Computed values

* YPd2Bi in Fm-3m, compare: mixture: PBEsol against the same mixture energy in PBEsol above the mixture of its competing phases 78 meV per atom